compound; symmetry; system; theory; V_Se formation energy (RPA-corrected) [eV]
CaSnSe2; P4/mmm, #123; neutral selenium vacancy defect (Vac_Se); r2SCAN with the RPA's correction; 3.18
Sc2GeSe; R-3m, #166; neutral selenium vacancy defect (Vac_Se); r2SCAN with the RPA's correction; 4.59